DFT results

With LAK on r2SCAN geometries, we obtain for a Ga atom (bonded to 4 O; 3.86 Å from the defect) at interstitial H (charge -1; as H on metal; nearest metals Ga at 1.6 Å, Ga at 2.3 Å, Ga at 2.6 Å, Ga at 3.0 Å and Ga at 3.2 Å) in amorphous Ga-Zn oxide (Ga:Zn = 5:1) (remark: such values missed their lab check; a learned potential made the glass; usually not the lowest form at this charge) a ⁷¹Ga quadrupole coupling C_Q (eQV_zz/h) of 15.2 MHz.
With LAK on r2SCAN geometries, we obtain for a Ga atom (bonded to 5 O; 3.59 Å from the defect) at an O vacancy (charge 0; the missing O was bonded to 3 Ga; nearest metals Ga at 1.4 Å, Ga at 1.7 Å, Ga at 2.1 Å, Ga at 3.1 Å and Ga at 3.6 Å) in amorphous ternary oxide containing indium and gallium in a mole ratio of 1 to 5 (remark: such values missed their lab check; a learned potential made the glass) a ⁷¹Ga quadrupole coupling C_Q (eQV_zz/h) of 22.6 MHz.